First-principles data

With HSE, we obtain for Ge1 Mg2 O4 [C2/m] a calculated band gap of 4.87 eV. In experiments on Ge1 Mg2 O4 (spinel, Fd-3m), the optical gap is 5.1 eV (film, spectroscopic ellipsometry).